Formula  Space group  Theory  Remark  Magnetization M [μ_B/atom]
rorisite (CaClF)  -  DFT-r2SCAN  -  0.00
F5MoTl2  C2/c  r2SCAN+U  -  0.00
B2C2Mg  Pnnm  DFT-HSE06  -  0.00
AgAlMg2Te4  I-4  r2SCAN+rVV10  -  0.00
O6PbSrTi2  Amm2  DFT-r2SCAN  -  0.00
Al6B2FeMgO18Si2  Pmc2_1  r2SCAN+U  -  0.00
BaGa2GeS6  P1  DFT-HSE06  -  0.00
ordered ZrSn0.25Si0.75  P2_1/m  DFT-r2SCAN  -  0.00
AgHgY2  Fm-3m  DFT-r2SCAN  -  0.00
GeK2O15Si6  Cc  DFT-r2SCAN  -  0.00
K3Mn2O8  R-3m  r2SCAN+U  the magnetic order is undecided  0.08
NaMg4Ag5  P4/mmm  DFT-r2SCAN  -  0.00
Ca2CuIn3  P3m1  DFT-r2SCAN  -  0.00
CoIr3  I4/mmm  DFT-PBEsol  -  0.00
Zr11VO24  P1  DFT-r2SCAN  the magnetic order is undecided  0.03
HgK3O  P2_1/m  DFT-r2SCAN  -  0.00
InTe  P63/mmc  HSE06+D3  -  0.00
LaPdSn  Pnma  DFT-PBEsol  -  0.00
β-W  -  DFT-r2SCAN  -  0.00
O12P2SZr2  Pc  r2SCAN+rVV10  -  0.00
Ba3Pt2O7  Cc  DFT-r2SCAN  the magnetic order is undecided  0.08
Au3GeP7  P2_1/m  DFT-r2SCAN  -  0.00
BaSn3S4  Pm  r2SCAN+rVV10  -  0.00
BaCaSn  Pnma  r2SCAN+rVV10  -  0.00
Pd3Rb2Se4  Fddd  r2SCAN+rVV10  -  0.00
LuMn2  Cmcm  DFT-r2SCAN  -  0.01
CaCl4Sn  C2/m  DFT-HSE06  -  0.00
HoPt7Sb2  I4/mmm  DFT-r2SCAN  4f moments left out  0.00
Co15La2Mn2  R-3m  DFT-r2SCAN  -  1.66
V3Mn4Al  Im-3m  r2SCAN+rVV10  -  0.50
LaAuO3  C2/m  DFT-HSE06  -  0.00
BaBiSn2  P4/mmm  r2SCAN+rVV10  -  0.00